Simulation summary

SevenNet-0 (machine-learned potential) predicts that orthorhombic Ta₃Mo (space group Immm) has a cell volume per atom of 17.6 Å³ per atom.